Simulation summary

| Crystal | Case | Functional | Remark | ω_max of the defect (harmonic, host fixed) [cm-1] | Bader charge of that Cl [e] |
|---|---|---|---|---|---|
| substitutional Cl at the O site in amorphous InGaZnO4 quenched at 270 K/ps | charge -1, as a chloride ion, with two electrons trapped near it, with Cl bonded to Zn at 2.27 Å | r²SCAN | a learned potential made the glass | 255 | -0.69 |